Calculated properties

We ran PBEsol (partly with r2SCAN force constants) + T-matrix and Boltzmann transport on a Zn atom occupying a Si lattice site (Zn_Si) in 4H-silicon carbide (4H, hexagonal silicon site, -2 charge state, defect density 1e20 cm⁻³, electron-phonon scattering neglected, isotropic average) (remark: the same calculation in r2SCAN missed its lab check on dopants that give free carriers; the defect's scattering is probably a little low; from a small supercell, whose images affect the defect strongly) and found that its phonon thermal conductivity at 300 K with mean free paths limited to 20 nm by boundary scattering is 24.6 W m-1 K-1, its phonon thermal conductivity at 300 K with mean free paths limited to 100 nm by boundary scattering is 52.2 W m-1 K-1 and its phonon thermal conductivity at 300 K with mean free paths limited to 1000 nm by boundary scattering is 93.1 W m-1 K-1.